β-V2O5 (P21/m) by HSE06+D3(BJ) => calculated widest gap near the Fermi level 2.899 eV, calculated gap between filled and empty levels 2.899 eV [lab value: V2O5 (Pmmn): band gap 2.17 eV (n-type, bulk oxide)]
cubic HfPdCuGa (F-43m), substitutional Mo on the Hf site, 1 of 8 replaced by r2SCAN meta-GGA => substitution energy 2.3 eV
monoclinic In3Bi2SbS6 (Cm) by r²SCAN+rVV10 => volume 27 Å³ per atom
Al4TiGeO10 (Amm2), Si substituting for Al (site 2 of 2), 25% Si by TASK (remark: doubtful) => calculated widest gap near the Fermi level 3.478 eV
monoclinic CaAg8Zn4 (C2/m) by DFT (PBEsol) => density of states within about 0.4 eV of the Fermi level 0.342 states/eV per atom
tetragonal CuAl4 (I4/mmm), neutral H interstitial, cell size N_atoms = 25 by r²SCAN+rVV10 (remark: doubtful: the k-mesh, or the interpolation on it, may be too coarse) => density of states within about 0.4 eV of the Fermi level 0.291 states/eV per atom
rhombohedral TaNb2WC3 (R3m), neutral Ta vacancy, pure-element reservoirs, 28-atom supercell by PET-OMAD-S (machine-learned potential) => formation energy 4.0 eV
monoclinic PtPd2Ag6(100) surface (C2/m), 12.7-Å-thick slab by HSE06 hybrid DFT (remark: doubtful: it includes the strain energy of another functional's geometry) => surface energy 1.1 J/m²
cubic WRuGe2 (Fm-3m), neutral W-on-Ru antisite, pure-element reservoirs, 32-atom supercell by DFT (PBEsol) => formation energy 0.3 eV
Mn2ZnGa9 (Cm), close pair by DFT (PBEsol) => density of states within about 0.4 eV of the Fermi level 0.623 states/eV per atom, spin polarisation near the Fermi level -19.17 %, net spin moment of the cell 6.379 μB, largest spin moment on one atom 1.789 μB, interaction energy of the pair (negative for attraction) -0.002 eV
monoclinic GaAlS2Se (Cm), substitutional Cd on the Al site, 1 of 6 replaced by HSE06 hybrid DFT => substitution energy 2.2 eV
monoclinic Ag2HgSnS3Te(010) surface (Cm), 16.3-Å-thick slab by BEEF-vdW => ionization potential 6.1 eV